DFT-r2SCAN predicts that Br diffusion along the coincidence-site-lattice interface between Rh(111) and Al-terminated α-Al₂O₃(0001) (3:1 coincidence cell, rotation angle 30°, Al₂O₃ strained by -2.2% and -2.2%) (remark: this method missed its lab check; an idealized interface; the cell's two interfaces act on each other across the thin layer) has an energy difference between substitutional Br and the most stable state of Br there of 0.50 eV and an energy difference between the substitutional Br–vacancy pair on Rh sites and the most stable state of Br there of 0.00 eV.